Computed values

- Y2ScAlO6 (#148), -0.8% axial strain in the [0001] direction: PBE0 calculated bandgap 6.86 eV